First-principles data

Calculations on the surface reaction CH3CNCH2_ads → CH3CNCH_ads + H_ads on CoSi2(110), Co/Si termination with optB88-vdW//rev-vdW-DF2 (remark: the same calculation in rev-vdW-DF2 missed its lab check) yield a forward activation barrier from the adsorbed reactant of 1.00 eV. Calculations on CCCH2CH2CH(O)CO(ads) → CCCH2CH2CH(C)O(ads) + O(ads) on the Ir(100) surface with optB88-vdW//rev-vdW-DF2 (remark: the same calculation in rev-vdW-DF2 missed its lab check) yield a forward activation barrier from the adsorbed reactant of 1.24 eV. Calculations on the reaction SiH2Cl* → SiH2* + Cl* on Si/Ti-terminated Ti5Si3(0001) with RPBE//rev-vdW-DF2 (remark: the program warned about an electronic state; the barrier may be too low, as DFT didn't follow the whole path) yield a forward activation barrier from the adsorbed reactant of 0.54 eV. Calculations on *CH3CH2CH2N(CH3)CH3 → *CH3CHCH2N(CH3)CH3 + *H on Ni2Al3(10-11) (Al-terminated) with optB88-vdW//rev-vdW-DF2 (remark: the same calculation in rev-vdW-DF2 missed its lab check) yield a forward activation barrier from the adsorbed reactant of 1.01 eV and a transition-state level on the energy profile, with the gas-phase reactant as zero of -0.20 eV. With rev-vdW-DF2, we obtain for the reaction Rh(MeCp)(chd)* → Rh(MeCp)* + chd* on Rh(211) precovered with 11.2 H per nm² (1.78 nm² cell, chd: 1,3-cyclohexadiene) (remark: this method missed its lab check on clean surfaces' barriers; an adsorbate's ring lies on the surface, and has nearly left its metal; DFT didn't follow the whole path; an earlier saddle may be higher) a forward activation barrier from the adsorbed reactant of 0.84 eV. With RPBE//rev-vdW-DF2, we obtain for the reaction Ni(CH2CHCH2)(Cp)* → Ni(CH2CHCH)(Cp)* + H* on Al/Ni-terminated NiAl(110) precovered with 4.3 C2H5 per nm² (0.94 nm² cell) (remark: the layer rearranges into a higher form than its reference, and a lower one may exist; the reactant is unbound in this method, so this means little) a forward activation barrier from the adsorbed reactant of 2.05 eV. With RPBE//rev-vdW-DF2, we obtain for the reaction TiCpCl3* → TiCpCl2* + Cl* on Si/Ti-terminated C54-TiSi2(131) (axes a < b < c) (remark: the barrier may be too low, as DFT didn't follow the whole path; it probably has a faster way to split) a forward activation barrier from the adsorbed reactant of 0.01 eV and a transition-state level on the energy profile, with the gas-phase reactant as zero of -0.92 eV. With rev-vdW-DF2, we obtain for the reaction ZrCp2Cl2* → Zr(cyclo[CCHCHCHCH])CpCl2* + H* on Al-terminated D023-ZrAl3(110) (remark: this method missed its lab check) a forward activation barrier from the adsorbed reactant of 0.83 eV and a transition-state level on the energy profile, with the gas-phase reactant as zero of -0.16 eV. With rev-vdW-DF2, we obtain for the formation of Al(CH3CH(CH2)CH3)* and Cl* from Al(CH3CH(CH2)CH3)Cl* on the RuAl(110) surface terminated by aluminum and ruthenium (remark: this method missed its lab check) a forward activation barrier from the adsorbed reactant of 0.23 eV. Calculations on the surface reaction CH3OH* → CH3O* + H* over Ru(10-15) in the presence of 1.8 adsorbed acac groups per nm² (1.69 nm² cell, acac: acetylacetonate) with RPBE//rev-vdW-DF2 (remark: the barrier may be too high, as the path starts above the reactants' lowest state) yield a forward activation barrier from the adsorbed reactant of 0.90 eV and an activation barrier for the back reaction starting from separately adsorbed products of 1.41 eV. With optB88-vdW//rev-vdW-DF2, we obtain for the reaction AlH(CH3)2* → Al(CH3)2* + H* on Al/Cu-terminated θ-CuAl2(101) (remark: the same calculation in rev-vdW-DF2 missed its lab check; it probably has a faster way to split) a forward activation barrier from the adsorbed reactant of 0.13 eV and a transition-state level on the energy profile, with the gas-phase reactant as zero of -1.25 eV. Calculations on the reaction Hf(NH3)CpCl2* → HfCpCl2* + NH3* on Hf/N-terminated HfN(100) with RPBE//rev-vdW-DF2 yield a forward activation barrier from the adsorbed reactant of 0.10 eV. Calculations on the reaction MoH2Cp2* → MoHCp2* + H* on Mo(321) precovered with 1.8 (Cp) per nm² (1.67 nm² of surface per periodic cell) with rev-vdW-DF2 (remark: this method missed its lab check on clean surfaces' barriers; an adsorbate's ring lies on the surface, and has nearly left its metal; an adsorbed state may be short-lived; it may split as it lands) yield a forward activation barrier from the adsorbed reactant of 0.01 eV. With RPBE//rev-vdW-DF2, we obtain for the reaction Si3H8* → SiH3SiHSiH3* + H* on Ni-terminated δ-Ni2Si(100) (axes b < a < c) precovered with 13.4 Si per nm² (1.05 nm² cell) (remark: the reactant is unbound in this method, so this means little) a forward activation barrier from the adsorbed reactant of 0.50 eV.